First-principles data

Within DFT-r2SCAN, a phosphorus atom occupying a silicon lattice site adjacent to a carbon-on-silicon antisite in 4H-silicon carbide (4H, q = +1, C1 defect symmetry) is found to have an average distance between the defect C atom and 4 neighboring C atoms of 1.684 angstrom, an average distance between the defect P atom and 4 neighboring C atoms of 1.837 angstrom and a net spin magnetic moment of 0 μ_B.